* Ta5N6 (P63/mcm), H trapped at a vacancy of N: RPBE on rescaled r2SCAN geometries (remark: not checked against measurements; the real crystal is probably full of vacancies, unlike this ideal one) log₁₀ cv for 50% H trapping at 100 °C (cv in vacancies per host atom) -18.1, log₁₀ cv for 50% H trapping at 400 °C (cv in vacancies per host atom) -10.2, log₁₀ cv for 50% H trapping at 800 °C (cv in vacancies per host atom) -6.7
* NbB2 (niobium diboride) (P6/mmm, No. 191), H bound to the Nb vacancy: PBEsol on rescaled r2SCAN geometries (remark: not checked against measurements; the real crystal is probably full of vacancies, unlike this ideal one) log₁₀ cv for 50% H trapping at 100 °C (cv in vacancies per host atom) -16.5, log₁₀ cv for 50% H trapping at 400 °C (cv in vacancies per host atom) -9.6, log₁₀ cv for 50% H trapping at 800 °C (cv in vacancies per host atom) -6.5
* Ta4N5 (I4/m, No. 87), H bound to the N vacancy, lowest in energy of the symmetry-distinct N sites: PBEsol on rescaled r2SCAN geometries (remark: not checked against measurements) log₁₀ cv for 50% H trapping at 100 °C (cv in vacancies per host atom) -20.4, log₁₀ cv for 50% H trapping at 400 °C (cv in vacancies per host atom) -11.3, log₁₀ cv for 50% H trapping at 800 °C (cv in vacancies per host atom) -7.2